tetragonal ordered CdSe₀.₅Te₀.₅ (space group P-4m2); HSE06@PBE; calculated bandgap energy: 1.21 eV
Cd2SSe (space group P-4m2), +1.2% shear strain between [100] and [001]; GGA-PBEsol; calculated bandgap energy: 0.68 eV
monoclinic TaNb₅As₃P₃ (space group Cm), +3.6% shear strain between [010] and [001]; GGA-PBEsol; calculated bandgap energy: 0.00 eV
monoclinic ordered Sn₀.₅Ge₀.₂₅Si₀.₂₅ (space group Pm), -3% uniaxial strain along [001], other dimensions held; GGA-PBEsol; calculated bandgap energy: 0.00 eV
trigonal GaYO₃ (space group P3m1); mBJ; calculated bandgap energy: 3.47 eV
rhombohedral ordered Mg₀.₅Cd₀.₅S (space group R3m); GGA-PBEsol; calculated bandgap energy: 1.83 eV
21R-SiC (space group R3m); TPSS; calculated bandgap energy: 1.82 eV; vs experimental value: band gap = 2.86 eV (21R, 4.2 K, indirect, exciton gap (exciton binding energy not added))
tetragonal perovskite KNbO₃; HSE; calculated bandgap energy: 2.90 eV